First-principles data

gas-phase reaction in which HCl adds oxidatively to the acetylacetonato complex Rh(acac)(CO) to produce RhH(acac)Cl(CO), acac: acetylacetonate / r²SCAN-D4 on a saddle from the learned potential OrbMol-v2 (remark: not checked against measurements; DFT didn't confirm this saddle) / transition-state electronic energy relative to the separated reactants (singlet path, step 2 of 2) -105.8 kJ/mol
the gas-phase insertion NiCl2 + SiH2 → Ni(SiH2Cl)Cl / ωB97M-V on a saddle from the learned potential OrbMol-v2 (remark: not checked against measurements; DFT didn't confirm this saddle) / transition-state electronic energy relative to the separated reactants (singlet path) 62.4 kJ/mol
vapor-phase oxidative addition (OA) step Ru(C₆H₆) + CH₃CH₂I → Ru(C₂H₅)(C₆H₆)I / r²SCAN-D4 on a saddle from the learned potential OrbMol-v2 (remark: not checked against measurements; DFT didn't confirm this saddle; backside and radical paths weren't searched) / transition-state electronic energy relative to the separated reactants (singlet path) -57.1 kJ/mol / transition-state electronic energy relative to the separated reactants (triplet path) -80.8 kJ/mol
gas-phase reaction MoO2Br2 + SiH(OSiH3)3 → Mo(OSi(OSiH3)3)(OH)Br2, second reactant: a molecular model of a hydride; surface modeled: silica / PBE0-D3(BJ) on a saddle from the learned potential OrbMol-v2 (remark: not checked against measurements; DFT didn't confirm this saddle) / transition-state electronic energy relative to the separated reactants (triplet path) 194.1 kJ/mol
gas-phase ligand exchange between IrCl(CO)₃ and Al(CH₃)₃ to form Ir(CH₃)(CO)₃ and Al(CH₃)₂Cl / PBE0-D3(BJ) on a saddle from the learned potential OrbMol-v2 (remark: not checked against measurements; DFT didn't confirm this saddle) / transition-state electronic energy relative to the separated reactants (singlet path) -36.2 kJ/mol
gas-phase reaction MoO2Br2 + HOSiH2OSiH2OH → MoO2(OSiH2OSiH2OH)Br + HBr, path: proton relay through the neighboring OH; second reactant: a molecular model of a pair of neighbouring silanols; surface modeled: silica / ωB97M-V on a saddle from the learned potential OrbMol-v2 (remark: not checked against measurements; DFT didn't confirm this saddle; the direct proton transfer may be lower) / transition-state electronic energy relative to the separated reactants (singlet path) 26.1 kJ/mol
gas-phase oxidative addition IrCp(CO) + NH3 → IrH(NH2)Cp(CO) / ωB97M-V on a saddle from the learned potential OrbMol-v2 (remark: not checked against measurements; DFT didn't confirm this saddle; strong spin-orbit coupling is left out) / transition-state electronic energy relative to the separated reactants (triplet path) 160.3 kJ/mol
gas-phase reaction HfCl4 + SiH(OSiH3)3 → Hf(Si(OSiH3)3)Cl3 + HCl, second reactant: a molecular model of a hydride; surface modeled: silica / PW6B95-D3(BJ) on a saddle from the learned potential OrbMol-v2 (remark: not checked against measurements; DFT didn't confirm this saddle) / transition-state electronic energy relative to the separated reactants (singlet path) 133.7 kJ/mol
gas-phase silylation Rh(cod)Cp + SiH4 → Rh(SiH3)(cod) + CpH, cod: 1,5-cyclooctadiene / r²SCAN-D4 on a saddle from the learned potential OrbMol-v2 (remark: not checked against measurements; DFT didn't confirm this saddle) / transition-state electronic energy relative to the separated reactants (singlet path, step 1 of 2) 62.9 kJ/mol
the gas-phase silylation MoCl5 + Si2H6 → Mo(SiH3)Cl4 + SiH3Cl / PW6B95-D3(BJ) on a saddle from the learned potential OrbMol-v2 (remark: not checked against measurements; DFT didn't confirm this saddle) / transition-state electronic energy relative to the separated reactants (doublet path) 43.1 kJ/mol
vapor-phase oxidative addition (OA) step Ru(CO)₄ + H₂ → RuH₂(CO)₄ / ωB97M-V on a saddle from the learned potential OrbMol-v2 (remark: not checked against measurements; DFT didn't confirm this saddle) / transition-state electronic energy relative to the separated reactants (singlet path, step 1 of 2) -9.7 kJ/mol / transition-state electronic energy relative to the separated reactants (singlet path, step 2 of 2) -69.7 kJ/mol
silyl-transfer reaction RuCl₄ + SiH₄ → Ru(SiH₃)Cl₃ + HCl in the gas phase / ωB97M-V on a saddle from the learned potential OrbMol-v2 (remark: not checked against measurements; DFT didn't confirm this saddle; a ground state's spin is unsure) / transition-state electronic energy relative to the separated reactants (singlet path) 83.8 kJ/mol / transition-state electronic energy relative to the separated reactants (triplet path) 17.6 kJ/mol
vapor-phase oxidative addition (OA) step CoCl₂ + NH₃ → CoH(NH₂)Cl₂ / r²SCAN-D4 on a saddle from the learned potential OrbMol-v2 (remark: not checked against measurements; DFT didn't confirm this saddle) / transition-state electronic energy relative to the separated reactants (doublet path) 142.2 kJ/mol
vapor-phase oxidative addition (OA) step MoCl₄ + Si₂H₆ → Mo(SiH₃)₂Cl₄ / PW6B95-D3(BJ) on a saddle from the learned potential OrbMol-v2 (remark: not checked against measurements; DFT didn't confirm this saddle) / transition-state electronic energy relative to the separated reactants (singlet path, step 2 of 2) 87.5 kJ/mol
vapor-phase oxidative addition (OA) step RhCl(PF₃)₂ + HI → RhHClI(PF₃)₂ / PBE0-D3(BJ) on a saddle from the learned potential OrbMol-v2 (remark: not checked against measurements; DFT didn't confirm this saddle) / transition-state electronic energy relative to the separated reactants (singlet path, step 2 of 2) -80.6 kJ/mol
the gas-phase addition MoO2I2 + CH3OH → Mo(OHCH2O)(OH)I2 / ωB97M-V on a saddle from the learned potential OrbMol-v2 (remark: not checked against measurements; DFT didn't confirm this saddle) / transition-state electronic energy relative to the separated reactants (singlet path) 240.1 kJ/mol